DFT results

[DD-PBE0 on HSE06 geometries] diamond cubic Si, defect pair of substitutional tellurium and a monovacancy (TeSi–VSi), charge -1, spin 1/2, about Cs symmetry, nucleus: Si with 4 Si at 2.36 Å, 4.01 Å from the atom with the most spin, mean of 2 alike (remark: the isotropic part lacks core polarization): isotropic ²⁹Si hyperfine coupling a = -11.5 MHz, axial ²⁹Si hyperfine coupling b (A∥ = a + 2b) = -2.41 MHz
[HSE06] β-Si3N4 (No. 176), tantalum interstitial defect (Ta_{i}), charge +3, spin 1, about S6 symmetry, nucleus: Si with 4 N at 1.73 to 1.75 Å, 5.77 Å from the atom with the most spin, mean of 6 alike (remark: the isotropic part lacks core polarization): isotropic ²⁹Si hyperfine coupling a = -0.37 MHz, axial ²⁹Si hyperfine coupling b (A∥ = a + 2b) = -0.10 MHz
[r2SCAN on HSE06 geometries] zinc-blende SiGe (F-43m), vacancy of Si, an ordered alloy, charge +1, spin 1/2, about C3v symmetry, nucleus: Si with 4 Ge at 2.40 to 2.43 Å, 5.95 Å from the atom with the most spin, mean of 3 alike (remark: sensitive to the k-mesh; the isotropic part lacks core polarization): isotropic ²⁹Si hyperfine coupling a = -13.2 MHz, axial ²⁹Si hyperfine coupling b (A∥ = a + 2b) = -3.21 MHz
[r2SCAN on HSE06 geometries] alpha-quartz SiO2, substitutional gallium on the silicon site (GaSi), charge 0, spin 1/2, about C1 symmetry, nucleus: Si with 4 O at 1.60 to 1.62 Å, 4.06 Å from the atom with the most spin (remark: HSE06, which gave the structure, may spread the hole too far; the isotropic part lacks core polarization): isotropic ²⁹Si hyperfine coupling a = 5.48 MHz, axial ²⁹Si hyperfine coupling b (A∥ = a + 2b) = -0.44 MHz
[PBEsol on HSE06 geometries] 4H-SiC, hydrogen interstitial defect (H_{i}), 4H polytype, charge 0, spin 1/2, about C3v symmetry, nucleus: Si with 4 C at 1.89 to 1.91 Å and 1 H at 1.94 Å, 1.94 Å from the atom with the most spin, mean of 3 alike (remark: this charge is never the stable one; the isotropic part lacks core polarization): isotropic ²⁹Si hyperfine coupling a = -39.6 MHz, axial ²⁹Si hyperfine coupling b (A∥ = a + 2b) = 0.14 MHz